DFT results

## monoclinic Ca3Fe2MnO8 [P2_1, #4]
r2SCAN+U results
spontaneous polarization: 24.0 μC/cm2
switching energy barrier ΔE (upper limit): 46.3 meV/atom
polar double-well depth (upper bound): 46.3 meV/atom
ideal polarisation reversal field (upper limit): 42.3 MV/cm
energy of the nonpolar reference structure relative to the polar phase: 46.3 meV/atom

## monoclinic Ag2Ba3Te4 [C2/m, #12], p-type carriers
HSE06 with spin–orbit coupling results
thermoelectric power at 300 K and a carrier density of 1e+18 cm⁻³: 434 uV/K
thermoelectric power at 300 K and a carrier density of 1e+19 cm⁻³: 250 uV/K
thermoelectric power at 300 K and a carrier density of 1e+20 cm⁻³: 120 uV/K
thermoelectric power at 300 K and a carrier density of 1e+21 cm⁻³: 35 uV/K

## cubic Rh6SbSn [Fm-3m, #225]
DFT (r2SCAN) results
electrical resistivity at 300 K: 31 μΩ cm

## Mg3Hf2ZrN6 [C2/m]
DFT (r2SCAN) results
F_vib(50 K): 68 meV/atom
F_vib(100 K): 67 meV/atom
F_vib(200 K): 59 meV/atom
F_vib(298 K): 45 meV/atom
F_vib(600 K): -36 meV/atom
F_vib(1000 K): -199 meV/atom

## monoclinic S2Se2Sn3 [C2/m, #12]
r2SCAN+rVV10 results
minimum Sn–S interatomic distance: 2.62 Å
minimum Sn–Se interatomic distance: 2.65 Å

## orthorhombic lanthanum tantalum oxynitride (LaTaON2) [Pmc2_1, #26]
DFT (r2SCAN) results
F_vib(50 K): 60 meV/atom
F_vib(100 K): 58 meV/atom
F_vib(200 K): 46 meV/atom
F_vib(298 K): 26 meV/atom
F_vib(600 K): -72 meV/atom
F_vib(1000 K): -258 meV/atom

## rhombohedral CsNdS2 [R-3m, #166], calculated at 300 K
r2SCAN+rVV10 results
Λ_median of heat-carrying phonons: 21 nm
median vg (heat carriers): 2.0 km/s
median lifetime of the phonons responsible for heat conduction: 12 ps

## KNO3 [R3m]
DFT (r2SCAN) results
maximum longitudinal piezoelectric stress coefficient: 0.29 C m⁻²
maximum longitudinal piezoelectric strain constant: 26.0 pC/N
max. piezo charge constant d (shear mode): 27.2 pC/N
hydrostatic d coefficient magnitude: 17.9 pC/N
maximum longitudinal g coefficient: 637 mV m/N
maximum piezoelectric coupling k² for the thickness mode: 14.1 %

## monoclinic bismuth diselenide (BiSe2) [C2/m, #12]
r2SCAN with spin–orbit coupling results
remark: The undoped crystal's own electrons and holes change the coefficient by 10 μV/K or more up to 10¹⁹ per cm³ at 600 K and up to 10²⁰ at 900 K, and the second set's often at heavier doping and lower temperature too. Those values, of which some even have their sign reversed, hang on the gap, and on giving electrons and holes the same relaxation time. r2SCAN usually makes a gap too narrow. HSE06 gives these bands a gap of 0.45 eV
intrinsic S(300 K) along the σ_max axis: -152 uV/K
intrinsic S(600 K) along the σ_max axis: -33 uV/K
intrinsic S(900 K) along the σ_max axis: 19 uV/K
intrinsic S at T = 300 K along the principal axis with the second-largest σ: -312 uV/K
intrinsic S at T = 600 K along the principal axis with the second-largest σ: -164 uV/K
intrinsic S at T = 900 K along the principal axis with the second-largest σ: -143 uV/K

## monoclinic potassium lead chloride (KPb2Cl5) [P2_1/c, #14]
r2SCAN+rVV10 results
average phonon frequency of the K atoms: 102 cm^-1
average phonon frequency of the Pb atoms: 62 cm^-1
average phonon frequency of the Cl atoms: 139 cm^-1

## rhombohedral F6PdZn [R-3, #148]
DFT (r2SCAN) results
remark: without LO-TO splitting
highest Γ-point phonon frequency: 582 cm^-1

## orthorhombic BaCu2HfS4 [I222, #23]
DFT (r2SCAN) results
largest ωLO among the polar modes: 374 cm^-1

## orthorhombic BaGa2Te4 [Cccm, #66]
HSE06 with spin–orbit coupling results
intrinsic charge-carrier density (ni, 600 K): 2.5e+15 cm^-3
intrinsic charge-carrier density (ni, 900 K): 1.1e+17 cm^-3

## monoclinic SSe3Sn4 [Pm, #6]
r2SCAN+rVV10 and r2SCAN results
frequency of the most intense IR-active phonon: 122 cm^-1
IIR of the strongest band: 1051 km/mol
sum of IR intensities: 3873 km/mol
largest ωLO among the polar modes: 272 cm^-1

## orthorhombic nickel(II) bis(hydrogencyanamide) (NiC2N4H2) [Pnnm, #58]
DFT (r2SCAN) results
one-dimensional rms displacement of Ni atoms at 0 K: 0.044 Å
one-dimensional rms displacement of C atoms at 0 K: 0.061 Å
one-dimensional rms displacement of N atoms at 0 K: 0.065 Å
one-dimensional rms displacement of H atoms at 0 K: 0.135 Å

## hexagonal AlCs6K3Sb4 [P6_3/mmc, #194]
r2SCAN+rVV10 results
F_vib(50 K): 13 meV/atom
F_vib(100 K): 2 meV/atom
F_vib(200 K): -35 meV/atom
F_vib(298 K): -84 meV/atom
F_vib(600 K): -278 meV/atom
F_vib(1000 K): -596 meV/atom